{"compound": "initially bare rutile SnO2(110), after replacing 2.3 O per nm² by 2 Cl each", "system": "1.29 nm² cell", "method": "r2SCAN+rVV10", "remark": "from a provisional projection; sensitive to the slab's thickness", "mean ICOHP per Cl-Sn bond, added Cl with 2 Sn neighbors [eV]": -3.80, "mean ICOBI per Cl–Sn bond, added Cl with 2 Sn neighbors": 0.49}